{"formula": "Si(100)-(2×1), with one H on each dimer atom", "case": "(dimethylamino)trimethylsilane adsorbed, 1.18 nm² cell", "xc": "transition-state theory on rev-vdW-DF2//r2SCAN+rVV10", "remark": "not checked against measurements", "log10 of the molecular desorption rate constant in s⁻¹ at 150 °C": 12.8}
{"formula": "clean W(110) surface", "case": "bis(ethylcyclopentadienyl)ruthenium adsorbed on a full inhibitor layer of butylphosphonic acid (bound by BuPO3H2 → PC4H10O3* + ½ H2; 5.4 per nm²), less one molecule per cell,, A = 1.48 nm² per cell", "xc": "transition-state theory on optB88-vdW//r2SCAN+rVV10", "remark": "not checked against measurements; the reference layer relaxed to a lower form; with estimated vibrations", "log10 of the molecular desorption rate constant in s⁻¹ at 150 °C": 10.5, "log10 of the molecular desorption rate constant in s⁻¹ at 250 °C": 12.0, "log10 of the molecular desorption rate constant in s⁻¹ at 350 °C": 13.0}
{"formula": "amorphous Al2O3 with 7.2×10¹⁴ OH/cm²", "case": "isopropoxodimethylaluminium adsorbed on a full inhibitor layer of aniline (bound by aniline + OH* → C6H6N* + H2O; 4.5 per nm²), less one molecule per cell,, A = 1.11 nm² per cell", "xc": "transition-state theory on optB88-vdW//r2SCAN+rVV10", "remark": "not checked against measurements; one patch of a glass that a learned potential made; the slab has a lower form; with estimated vibrations", "log10 of the molecular desorption rate constant in s⁻¹ at 150 °C": 10.4, "log10 of the molecular desorption rate constant in s⁻¹ at 250 °C": 12.8}
{"formula": "amorphous SiO2 with 4.1 OH per nm²", "case": "full inhibitor layer of imidazole (bound by imidazole → imidazole*), 1.45 nm² cell, 4.8 molecules per nm²", "xc": "transition-state theory on optB88-vdW//r2SCAN+rVV10", "remark": "r2SCAN+rVV10 missed its lab check on layers' densities and losses; one patch of a glass that a learned potential made; the slab has a lower form; this layer may not form", "log10 of the molecular desorption rate constant in s⁻¹ at 150 °C": 7.2, "log10 of the molecular desorption rate constant in s⁻¹ at 250 °C": 9.1, "log10 of the molecular desorption rate constant in s⁻¹ at 350 °C": 10.4, "log10 of the molecular desorption rate constant in s⁻¹ at 450 °C": 11.2}
{"formula": "bare TiN(100)", "case": "MoO2Cl2 adsorbed on a full inhibitor layer of pivalic acid (bound by tBuCOOH → C5H9O2* + ½ H2; 3.9 per nm²), 1.78 nm² cell", "xc": "transition-state theory on rev-vdW-DF2//r2SCAN+rVV10", "remark": "not checked against measurements; the adsorbed precursor is ionized, so this holds only at about one per cell; the reference layer relaxed to a lower form; with estimated vibrations", "log10 of the molecular desorption rate constant in s⁻¹ at 250 °C": 12.7}
{"formula": "clean Cu(111) surface", "case": "HfCl4 adsorbed on a full inhibitor layer of butylamine (bound by BuNH2 → C4H10N* + ½ H2; 6.1 per nm²), less one molecule per cell,, A = 1.48 nm² per cell", "xc": "transition-state theory on optB88-vdW//r2SCAN+rVV10", "remark": "not checked against measurements; the adsorbed precursor has a lower state, perhaps behind a barrier; with estimated vibrations", "log10 of the molecular desorption rate constant in s⁻¹ at 150 °C": 9.9, "log10 of the molecular desorption rate constant in s⁻¹ at 250 °C": 11.2, "log10 of the molecular desorption rate constant in s⁻¹ at 350 °C": 12.0}
{"formula": "clean Ru(0001) surface", "case": "(cyclopentadienyl)tris(dimethylamido)hafnium adsorbed on a full inhibitor layer of hexanethiol (bound by HexSH → C6H13S* + ½ H2; 5.7 per nm²), A = 1.57 nm² per cell", "xc": "transition-state theory on optB88-vdW//r2SCAN+rVV10", "remark": "not checked against measurements; with estimated vibrations", "log10 of the molecular desorption rate constant in s⁻¹ at 150 °C": 12.7}
{"formula": "amorphous HfO2 with 6.7×10¹⁴ OH/cm²", "case": "tetrakis(ethylmethylamido)hafnium adsorbed on a full inhibitor layer of aniline (bound by aniline + OH* → C6H6N* + H2O; 4.2 per nm²), A = 1.19 nm² per cell", "xc": "transition-state theory on r2SCAN+rVV10", "remark": "not checked against measurements; crowded by its periodic images; one patch of a glass that a learned potential made; with estimated vibrations", "log10 of the molecular desorption rate constant in s⁻¹ at 150 °C": 11.9}
{"formula": "F/NH-terminated amorphous Si3N4 (4.3 F nm⁻², 4.3 NH nm⁻²)", "case": "Mo(CO)6 adsorbed, A = 1.16 nm² per cell", "xc": "transition-state theory on rev-vdW-DF2//r2SCAN+rVV10", "remark": "not checked against measurements; one patch of a glass that a learned potential made; the slab has a lower form", "log10 of the molecular desorption rate constant in s⁻¹ at 150 °C": 12.3}